DFT results

formula  symmetry  system  theory  remark  result
free-standing porous graphene (ten atoms of two edge-sharing hexagons removed, all 8 rim atoms singly H-terminated) with one NH3 molecule on it  -  -  r²SCAN+rVV10  r2SCAN+rVV10 missed its lab check on the few such cases measured  ΔETS for permeation (vs. free gas) 0.083 eV; physisorption energy E_phys (negative if exothermic) -0.350 eV; penetration barrier relative to the physisorption minimum 0.43 eV
hydrogenated amorphous silicon carbide (SiC:H) with 42% H (modelled as Si40C44H60)  -  reaction Si-Si + H2 → Si-H + H-Si of one molecule with one Si-Si bond, at one 2.29 Å bond picked for a low transition state, with the attacked Si bonded to 2 C and 2 Si, and the leaving Si to 1 H, 2 C and 1 Si at angles of 94°, 107° and 116° to the bond  r²SCAN on r²SCAN+rVV10 geometries  the same calculation in r2SCAN+rVV10 missed its lab check on reaction energies; the glass is a bond-switching model; other bonds change too  energy of the product minus that of the free molecule plus the empty glass 0.14 eV
zinc-blende InP  F-43m  Na migration by the interstitial mechanism, path: the lowest for long-range travel, charge +1  r2SCAN  this method missed its lab check  migration volume ΔVm = ∂Em/∂P 3.0 Å³; biaxial strain sensitivity of the activation energy for migration, (001) plane, tension positive -12 meV/%; minimum strain derivative of the migration barrier over orientations, uniaxial stress along [110] (tensile strain positive) -28 meV/%; upper limit over orientations of the slope of hopping barrier versus tensile strain, uniaxial loading along [110] 16 meV/%
gas-phase dissociative ionization e⁻ + TiCl3(SMe) → TiCl2(SMe) + Cl⁺ + 2 e⁻  -  -  CCSD(T)//ωB97X-D3(BJ)  not checked against measurements; some of this molecule's thresholds have a large triples correction  thermochemical threshold at 0 K 17.10 eV
clean W(110)  -  surface W atom (bonded to H and 10 W, and to C of the adsorbate; level with the adsorbate-free surface's top heavy atom) beside reacted thiophene (split into C4H4 (on W) and S (on W)), surface concentration Γ = 0.88 nm⁻²  r²SCAN ΔSCF on r²SCAN+rVV10 geometries  its lab check passed, but had no case like this; other products may be lower  binding energy of the W 4f7/2 photoemission line (zero at the Fermi level, calibrated using one measured line) 31.26 eV; ΔEB(W 4f7/2) relative to the substrate line -0.13 eV; W 4f7/2 BE shift from the substrate line (initial-state part only) 0.01 eV; W 4f7/2 final-state shift vs. the substrate line -0.14 eV
clean Ta(110)  -  ordered monolayer of the thiol C8H18S (R-SH → RS* + ½ H2, R = octyl), areal density 3.72 nm⁻², 2-molecule supercell  optB88-vdW on rev-vdW-DF2 geometries  not checked against measurements; noisy by about 0.05 eV  bare-surface work function Φ0 4.99 eV
amorphous In-Ga oxide (In:Ga = 1:2)  -  Ga atom (bonded to 5 O; 3.70 Å from the defect) at an O vacancy (charge 0; the missing O was bonded to 2 In and 2 Ga; nearest metals Ga at 1.5 Å, In at 1.9 Å, In at 2.3 Å, Ga at 2.5 Å and Ga at 3.4 Å)  HSE06 on r²SCAN geometries  such values missed their lab check; a learned potential made the glass; the sign means little, as η is near 1  ⁷¹Ga C_Q 9.7 MHz
surface reaction Al(CH3)2I* → Al(CH3)2* + I* on the Al-terminated γ-TiAl(110) surface  -  -  harmonic transition-state theory on optB88-vdW//rev-vdW-DF2  the same calculation in rev-vdW-DF2 missed its lab check on barriers; no saddle, as the path falls straight to the products; a reactant or product has no intact minimum; further bonds break past the saddle  base-10 logarithm of the per-site reverse rate constant in s⁻¹ at 300 °C and unit coverages 12.2
clean Cu(111)  -  RuO4 adsorbed on a full inhibitor layer of butanethiol (bound by BuSH → C4H9S* + ½ H2; 6.1 per nm²), 1.48 nm² surface unit cell  r²SCAN+rVV10  not checked against measurements; the adsorbed precursor is ionized, so this holds only at about one per cell  adsorption energy of the intact molecule, negative when bound -0.90 eV
wurtzite AlN with Mg on an Al site and O on an N site, paired, at the 180° domain wall on (10-10)  -  zigzag 180° wall of IDB* type, supercell charge 0, defect coordinates (0.333, 0.667, 0), (0.333, 0.667, -0.5) in the cell of the non-polar parent, A = 93 Å² per defect  r²SCAN+rVV10  -  shortest oxygen bond in the energetically preferred domain 1.90 angstrom; Bader charge of O in its preferred domain -1.79 e
wurtzite Al0.67Sc0.33N with Ga on 8.33% of the cation sites  -  (0001) film at -1% biaxial strain, one quasi-random Al28Sc16Ga4N48 cell  r²SCAN+rVV10  this method missed its lab check  ε∞ perpendicular to c 5.05; ε∞,∥ 5.27
gas-phase ion-pair formation e⁻ + HfCp(NH2) → HfCp⁺ + NH2⁻ + e⁻  -  -  PBE0-D3(BJ)//ωB97X-D3(BJ)  not checked against measurements; a ground state's spin is unsure  thermochemical threshold at 0 K 9.78 eV